Calculated properties

Within HSE06, Ni on the In site (NiIn) in ordered In0.25Al0.75As (No. 215) (chemically ordered alloy) is found to have a closest nickel–arsenic distance, charge state 0 of 2.40 Å, a nickel displacement from the lattice site in the 0 charge state of 0.02 Å, a closest nickel–arsenic distance, charge state -1 of 2.40 Å, a nickel displacement from the lattice site in the -1 charge state of 0.13 Å, a closest nickel–arsenic distance, charge state -2 of 2.40 Å and a nickel displacement from the lattice site in the -2 charge state of 0.01 Å.

Within HISS, a Si–Mg defect pair (SiN–MgSi) in beta-Si3N4 (No. 176) (N site with Si coordination number 3 and average bond distance 1.73 Å, supercell moment 1 μB for charge +2, 0 μB for charge +1, metastable atomic arrangement for charge +2) (remark: such barriers missed their lab check, and real ones can be far lower) is found to have a ΔEb for e⁻ capture (Marcus), initial charge state +2 of 2.17 eV, a classical barrier to hole trapping by the defect in charge state +1, from configuration-coordinate curves of 0.19 eV and a nonradiative hole capture barrier in the Marcus approximation, charge state +1 before capture of 0.12 eV.

O-vacancy defect near the interface of an amorphous Al2O3 film on amorphous SiO2 (depth 3.2 Å from interface 2 into amorphous Al2O3, site bonded to 3 Al, EF at VBM(a-Al2O3), relative to gas-phase O2 molecules) was studied in r²SCAN (remark: one site in one model; not converged with the cell's size; not checked against measurements), where its formation energy of the +1 charge state equals 4.10 eV.

RhO(acac)(ad) → Rh(acac)(ad) + O(ad) on rhodium (100) (acac: acetylacetonate) was studied in rev-vdW-DF2 (remark: this method missed its lab check), where its barrier height from the adsorbed reactant to the transition state equals 0.56 eV.